Simulation summary

1. H-Ge(100) surface (2×1, 1 H on each dimer atom), etch step (*Ge)2(*GeH)Ge(CH3) + HF(g) → (*Ge)2GeF(CH3) + *GeH2 (HF breaking the Ge-Ge dimer bond), lateral cell size: 1.28 nm²: RPBE//r2SCAN+rVV10 (remark: r2SCAN+rVV10 missed its lab check on barriers) activation barrier relative to the adsorbed reactants 1.43 eV, ΔETS vs. isolated reactants 1.43 eV, Ea,rev 1.32 eV
2. (101)-oriented alpha-cristobalite SiO2 with a silanol number of 4.9 OH/nm2 (all single silanols), reaction O-Ta(NMe2)2(OH)2* + H2O → O-Ta(NMe2)(OH)3* + HNMe2 (co-reactant's ligand exchange; following O-H* + Ta(NMe2)5 → O-Ta(NMe2)4* + HNMe2 and then O-Ta(NMe2)4* + H2O → O-Ta(NMe2)3(OH)* + HNMe2 and then O-Ta(NMe2)3(OH)* + H2O → O-Ta(NMe2)2(OH)2* + HNMe2; the grafted Ta is bonded to one O and one OH of the surface), computational cell spanning 1.63 nm^2: HSE06-D3(BJ)//r2SCAN+rVV10 with a ωB97M-V cluster correction (remark: r2SCAN+rVV10 missed its lab check on barriers) energy barrier relative to the adsorbed reactants 0.44 eV, ΔETS (vs. separated reactants) -0.29 eV, reverse barrier from the adsorbed products 1.18 eV, overall barrier for reaction and desorption, taken as the largest uphill energy difference from any earlier to any later state 1.38 eV